First-principles data

Calculations on ordered Mg0.5Zn0.5O (space group P-4m2) ((100) in-plane biaxial strain of +1.2%) with PET-MAD-S 1.6+D3(BJ) (machine-learned potential) yield a wavenumber of the lowest-lying optical phonon at the Brillouin zone centre (negative if imaginary) of 185.3 cm^-1.
With PET-OMat-S (machine-learned potential), we obtain for orthorhombic CW2 (uniaxially strained by +0.8% along [001]) a wavenumber of the lowest-lying optical phonon at the Brillouin zone centre (negative if imaginary) of 101.4 cm^-1.
With GGA-PBE, we obtain for Cu2PdSn (space group F-43m) a wavenumber of the lowest-lying optical phonon at the Brillouin zone centre (negative if imaginary) of 126.4 cm^-1.
With MACE-MPA-0 (machine-learned potential), we obtain for BaO6Ru2Sr (space group Amm2) a wavenumber of the lowest-lying optical phonon at the Brillouin zone centre (negative if imaginary) of 79.94 cm^-1.
Calculations on O9SeW2 (space group Cmmm) with MACE-MPA-0 (machine-learned potential) yield a wavenumber of the lowest-lying optical phonon at the Brillouin zone centre (negative if imaginary) of -264.1 cm^-1.
Calculations on a free-standing 2D crystal of Sc2SeTe2 with GGA-PBE yield a wavenumber of the lowest-lying optical phonon at the Brillouin zone centre (negative if imaginary) of 49.56 cm^-1.
Calculations on LaRbS2 (space group R-3m) ((0001) in-plane biaxial strain of -1%) with PET-OMat-S (machine-learned potential) yield a wavenumber of the lowest-lying optical phonon at the Brillouin zone centre (negative if imaginary) of 63.62 cm^-1.
With MACE-MPA-0 (machine-learned potential), we obtain for AuCuSn2 (space group P-3m1) a wavenumber of the lowest-lying optical phonon at the Brillouin zone centre (negative if imaginary) of 28.74 cm^-1.
Calculations on BrNNi2 (space group P3m1) with PET-OMat-S (machine-learned potential) yield a wavenumber of the lowest-lying optical phonon at the Brillouin zone centre (negative if imaginary) of -55.25 cm^-1.
With MACE-MPA-0+D3(BJ) (machine-learned potential), we obtain for Ga2TeSe (space group P3m1) (-0.8% biaxial strain in the (0001) plane) a wavenumber of the lowest-lying optical phonon at the Brillouin zone centre (negative if imaginary) of 23.00 cm^-1.
Calculations on CdHf2 (space group I4/mmm) with RPBE yield a wavenumber of the lowest-lying optical phonon at the Brillouin zone centre (negative if imaginary) of 79.79 cm^-1.
Calculations on half-Heusler CoSbTi (at 6 gigapascals) with rev-vdW-DF2 yield a wavenumber of the lowest-lying optical phonon at the Brillouin zone centre (negative if imaginary) of 245.4 cm^-1.